Calculated properties

## methylated a-SiO₂ (SiOCH model) with 2.8 Si-CH₃ and 1.4 OH per nm², H2 adsorbed on a full inhibitor layer of acetic acid (bound by AcOH + OH* → C2H3O2* + H2O; 0.7 per nm²), 1.45 nm² supercell, gas pressure 10 Pa
transition-state theory on ωB97M-V//r2SCAN+rVV10 results
remark: r2SCAN+rVV10 missed its lab check on layers' densities and losses; one patch of a glass that a learned potential made; the slab may have a lower form
log10 θeq of the intact molecule at 250 °C, neglecting reactions: -7.3